Computed values

| crystal | symmetry | case | functional | Δz of surface Y (positive away from the slab center) [angstrom] |
|---|---|---|---|---|
| X2-yttrium monosilicate | C2/c | (001) face, outermost layer Y, subsurface O and O | DFT-r2SCAN | -0.42 |